{"compound": "GaN", "system": "defect pair of Ca substituting for Ga and Li substituting for Ga, charge -2, spin 1/2, about Cs symmetry, nucleus: Ga with 4 N at 1.90 to 1.96 Å, 1.9 Å from the atom with the most spin, mean of 2 alike", "method": "r²SCAN on HSE06 geometries", "remark": "the isotropic part lacks core polarization; in a test radical the isotropic part was over 25% off the all-electron value", "isotropic hyperfine parameter a(⁶⁹Ga) [MHz]": -104, "axial hyperfine coupling constant b of ⁶⁹Ga (with A∥ = a + 2b) [MHz]": -1.72}